{"compound": "N on O's site near the interface of amorphous HfO2 on amorphous In3GaZn2O8", "system": "6.4 Å into the amorphous In3GaZn2O8 from interface 1", "method": "TASK", "remark": "one site in one model; the glass itself may hold the carrier; includes a wider rearrangement of the stack; the same calculation in HSE06 missed its lab check", "(+3/+2) charge transition level above the VBM of amorphous In3GaZn2O8 [eV]": 0.58, "(+2/0) charge transition level above the VBM of amorphous In3GaZn2O8 [eV]": 0.74, "(+2/-1) charge transition level above the VBM of amorphous In3GaZn2O8 [eV]": 0.76}
{"compound": "bare monoclinic WO3(001)", "system": "ordered monolayer of the alcohol C12H26O (R-OH → RO* + H*, R = dodecyl, H* on a surface anion), 3.69 molecules per nm², 2 per cell", "method": "rev-vdW-DF2", "remark": "this kind of calculation missed its lab check; protons moved, so the layer isn't quite the equation's product", "monolayer thickness d between the uppermost atoms of the uncoated substrate and of the molecules, neglecting H [Å]": 9.7}
{"compound": "α-cristobalite SiO2(101) with 4.9 single silanols per nm²", "system": "etch step (*O)2SiF2 + H2S(g) → (*O)SiF2(SH) + *OH (H2S breaking the Si-O back bond; once the site has reacted with 1 HF), 1.63 nm² cell", "method": "HSE06-D3(BJ)//r2SCAN+rVV10 with a ωB97M-V cluster correction", "remark": "r2SCAN+rVV10 missed its lab check on barriers; a higher saddle may lie on the way", "reaction barrier measured from the adsorbed initial state [eV]": 1.97, "ΔE‡ measured from the separated reactants [eV]": 1.47, "back-reaction barrier [eV]": 1.01}
{"compound": "amorphous HfO2 with 6.7 OH per 100 Å² of surface", "system": "reaction C5H13O2Si* + H* → C3H8 + C2H6O2Si* at a full inhibitor layer of trimethoxy(propyl)silane (bound by Si(nPr)(OMe)3 + H* → SiC5H13O2* + CH4O; 2.5 per nm²), cell footprint 1.19 nm²", "method": "r2SCAN+rVV10", "remark": "one patch of a glass that a learned potential made", "H–C separation at the saddle point for the bond that forms [Å]": 1.14, "dTS(Si–C) of the bond cleaved in the reaction [Å]": 2.34, "dTS(O–H) of the bond cleaved in the reaction [Å]": 1.85, "lower limit of the transition-state imaginary frequency [1/cm]": 63}
{"compound": "the gas-phase dissociative ionization e⁻ + SbCl3(PH3) → SbCl3 + PH3⁺ + 2 e⁻", "method": "B2GP-PLYP-D3(BJ)//ωB97X-D3(BJ)", "remark": "not checked against measurements", "0 K thermochemical limit for the reaction [eV]": 9.88}
{"compound": "the gas-phase dissociation GaMe(NHMe) → GaMe + NHMe", "method": "ωB97M-V//ωB97X-D3(BJ)", "remark": "not checked against measurements", "BDE(0 K) [eV]": 1.73}
{"compound": "free-standing (001) slab of polar orthorhombic (Pca21) ZrO2 with 12 cation layers", "system": "polarization along the c axis, (1×2) surface cell, 1 O²⁻ added to the positive side and 1 removed from the negative side per 53 Å²", "method": "LDA on r2SCAN+rVV10 geometries", "remark": "not checked against measurements", "surface energy γ (mean of both faces) [J/m^2]": 2.06, "relative energy ΔE referenced to monoclinic P21/c bulk [meV per cation]": 325.7, "energy of the parent bulk crystal relative to the bulk monoclinic (P21/c) phase [meV per cation]": 40.1, "E_vac at the face with positive polarisation charge referenced to E_vac at the face with negative polarisation charge [eV]": -0.29}
{"compound": "amorphous indium-gallium oxide (1:5 In:Ga)", "system": "O atom (bonded to 2 In and 2 Ga at 1.96 to 2.32 Å), quenched structure 1, no defects", "method": "r2SCAN with semicore states", "remark": "such values missed their lab check; a learned potential made the glass", "¹⁷O quadrupolar coupling constant C_Q [MHz]": 1.29}
{"compound": "isolated O⁰–Xe⁰ atom pair", "system": "b = 0 trajectory on the lowest electronic state found, as a function of relative translational energy", "method": "scalar-relativistic r2SCAN", "remark": "not checked against measurements", "r_min(E = 1000 eV) [Å]": 0.4759, "r_min(E = 3000 eV) [Å]": 0.3092}
{"compound": "hexagonal Co", "space_group": "P6_3/mmc", "system": "free-standing [2-1-10] nanowire (d = 1.27 nm), 30 atoms per unit cell", "method": "r2SCAN on rescaled PBEsol geometries", "remark": "not checked against measurements", "excess energy with respect to bulk at 0 K [eV atom⁻¹]": 0.537, "excess energy per unit nominal surface area at 0 K [J/m^2]": 2.59}
{"compound": "H-Si(100) surface (2×1, 1 H on each dimer atom)", "system": "etch step H2O2(g) → H2O (near the surface, with no covalent bond to it) + O (on the site's own Si and its neighbour Si), with the surface's Si-Si parted (the first reaction of H2O2 near the Si-O back bond of (*O)(*Si)(*SiH)SiH; O inserted in one of its back bonds), computational cell spanning 1.18 nm² in the surface plane", "method": "r2SCAN+rVV10", "remark": "not checked against measurements", "binding energy of the reactant to the surface (negative if bound) [eV]": -0.38, "reaction energy ΔEr (product relative to isolated reactants) [eV]": -5.82}
{"compound": "(001) SnF4", "system": "top Sn atom (originally bonded to 6 F) carrying 1 CH3 (the surface has 1 F fewer), simulation cell with a 1.65 nm² cross-section parallel to the surface", "method": "r2SCAN+rVV10", "q_Bader(Sn) [e]": 2.47, "overall QTAIM (Bader) charge of the ligands [e]": -0.14, "outward atomic displacement of Sn [Å]": 0.15, "shortest Sn–surface bond length [Å]": 2.09, "number of bonds still linking the Sn atom to the surface": 4}